Simulation summary

Formula & Space group & Method & E_form [eV per atom] & measured \\
\hline
monoclinic FeMoO4Br & Cm & r²SCAN+U+rVV10 & -1.5 & - \\
orthorhombic Pr2Co2Al & Immm & DFT-PBE & -0.2 & - \\
orthorhombic uranium(VI) oxide (UO3) & Cmmm & r²SCAN+rVV10 & -3.1 & UO3 (phase not stated): formation enthalpy -291 kcal/mol (298 K) \\
V2B & Cmcm & DFT-r2SCAN & -0.6 & - \\
Fe2OBr2F & P-1 & r²SCAN+rVV10 & -1.4 & - \\
monoclinic BiAs2Te3I3 & C2/m & r²SCAN+rVV10 & -0.2 & - \\
Li2BaF4 & P2 & DFT-r2SCAN & -3.6 & - \\
cubic LiFePd2 & Fm-3m & DFT-r2SCAN & -0.3 & - \\